Calculated properties

BAs (boron arsenide) [F-43m], shear plane (111), shear direction [11-2], remaining stresses zero / RPBE (remark: not checked against measurements; another distortion may set in much earlier) / engineering shear strain at peak shear stress: 42 %
RuAl (ruthenium aluminide) [Pm-3m], shear plane (001), shear direction [100], remaining stresses zero / PBEsol (remark: not checked against measurements; in r2SCAN an instability sets in before the peak) / engineering shear strain at peak shear stress: 28.9 %
Si3N4 (silicon nitride) [P63/m], β-Si3N4 structure, (01-10)[0001] shear, other stress components relaxed / r²SCAN (remark: not checked against measurements) / engineering shear strain at peak shear stress: 23.8 %
Pt (platinum) [Fm-3m], shear plane (111), shear direction [-1-12], remaining stresses zero / PBEsol (remark: not checked against measurements; sensitive to the electronic smearing; in r2SCAN an instability sets in before the peak) / engineering shear strain at peak shear stress: 17.5 %
Ir (iridium) [Fm-3m], shear plane (110), shear direction [1-10], remaining stresses zero / PBEsol (remark: not checked against measurements; in r2SCAN an instability sets in before the peak) / engineering shear strain at peak shear stress: 26.3 %
Al3Sc [Pm-3m], L12 structure, in shear on (111) along [11-2], other stresses relaxed / PBEsol (remark: not checked against measurements) / engineering shear strain at peak shear stress: 19.9 %
Rh [Fm-3m], in shear on (001) along [100], other stresses relaxed / PBEsol (remark: not checked against measurements) / engineering shear strain at peak shear stress: 14 %
AlN (aluminum nitride) [P63mc], WZ, (10-10)[0001] shear loading, other σ_ij = 0 / r²SCAN (remark: not checked against measurements; in r2SCAN an instability sets in before the peak) / engineering shear strain at peak shear stress: 31.5 %
SiC (silicon carbide) [P63mc], 4H, relaxed (pure) shear in the (10-10)[-12-10] system / RPBE (remark: not checked against measurements) / engineering shear strain at peak shear stress: 28 %
MoSi2 (molybdenum disilicide) [I4/mmm], C11b crystal, shear plane (110), shear direction [1-11], cell otherwise free to relax / PBEsol (remark: not checked against measurements) / engineering shear strain at peak shear stress: 24.5 %
ZnO [P63mc], wurtzite structure, in shear on (0001) along [1-100], other stresses relaxed / r²SCAN (remark: not checked against measurements) / engineering shear strain at peak shear stress: 31.5 %
Ru (ruthenium) [P63/mmc], shear plane (10-10), shear direction [0001], remaining stresses zero / r²SCAN (remark: not checked against measurements) / engineering shear strain at peak shear stress: 14 %
CdTe (cadmium telluride) [F-43m], shear plane (111), shear direction [1-10], remaining stresses zero / RPBE (remark: not checked against measurements) / engineering shear strain at peak shear stress: 38.5 %
W (tungsten) [Im-3m], shear plane (110), shear direction [001], remaining stresses zero / PBEsol (remark: not checked against measurements) / engineering shear strain at peak shear stress: 31.5 %
MgO (magnesium oxide) [Fm-3m], shear plane (110), shear direction [001], remaining stresses zero / PBEsol (remark: not checked against measurements; in r2SCAN an instability sets in before the peak) / engineering shear strain at peak shear stress: 33.5 %
Cu [Fm-3m], in shear on (001) along [110], other stresses relaxed / r²SCAN (remark: not checked against measurements; in r2SCAN an instability sets in before the peak) / engineering shear strain at peak shear stress: 21 %
Ge [Fd-3m], in shear on (001) along [100], other stresses relaxed / PBEsol (remark: not checked against measurements) / engineering shear strain at peak shear stress: 21 %
Nb (niobium) [Im-3m], shear plane (123), shear direction [-1-11], remaining stresses zero / PBEsol (remark: not checked against measurements) / engineering shear strain at peak shear stress: 21 %
La2O3 (lanthanum oxide) [P-3m1], A-type structure, in shear on (11-20) along [0001], other stresses relaxed / RPBE (remark: not checked against measurements; the indices depend on the axes' setting, which may be turned 180° about c from the usual one) / engineering shear strain at peak shear stress: 45.5 %
ZrB2 (zirconium diboride) [P6/mmm], AlB2 structure, sheared on the (10-10) plane in the [0001] direction, all other stresses zero / RPBE (remark: not checked against measurements; the crystal gives way abruptly) / engineering shear strain at peak shear stress: 28 %
Ga2O3 [C2/m], β-gallia-type structure, axes b < c < a, β = 104°, in shear on (100) along [011], other stresses relaxed / r²SCAN (remark: not checked against measurements) / engineering shear strain at peak shear stress: 21.9 %
GaN (gallium nitride) [P63mc], WZ, (0001)[1-100] shear loading, other σ_ij = 0 / r²SCAN (remark: not checked against measurements) / engineering shear strain at peak shear stress: 33.3 %
SrTiO3 (strontium titanate) [Pm-3m], cubic perovskite-type, shear loading on the (110)[1-10] system, other σ_ij = 0 / PBEsol (remark: not checked against measurements; in r2SCAN the structure is unstable, or nearly so, even before it's strained; earlier instabilities weren't tested) / engineering shear strain at peak shear stress: 31.5 %
TiSi2 [Fddd], C54 structure, axes b < a < c, in shear on (001) along [110], other stresses relaxed / RPBE (remark: not checked against measurements) / engineering shear strain at peak shear stress: 23.4 %